| Formula | Functional | Remark | Barrier height from the separately adsorbed reactants [eV] |
|---|---|---|---|
| surface reaction CH3C(C)CC(CH)CH2(ads) + O(ads) → CH2C(C)CC(CH)CH2(ads) + OH(ads) on Ru(10-15) | rev-vdW-DF2 | this method missed its lab check | 1.11 |